Calculated properties

compound & symmetry & functional & remark & result \\
\hline
tetragonal KNaHgTe₂ & I4̄m2, no. 119 & WC & without LO-TO splitting & highest phonon wavenumber at q = 0 (without LO–TO splitting) 213 cm⁻¹ \\
tetragonal CGe₃ & P4̄m2, no. 115 & PET-OMat-S (machine-learned potential) & - & formation energy per atom 0.5 eV atom⁻¹ \\
orthorhombic TiVMo₂N₂ & Imm2, no. 44 & vdW-DF3-opt2 & - & density of states within about 0.2 eV of the Fermi energy 0.533 states/eV per atom \\
Pt2IrSi3 & P4/mmm & PBEsol & - & density of states within about 0.2 eV of the Fermi energy 0.458 states/eV per atom \\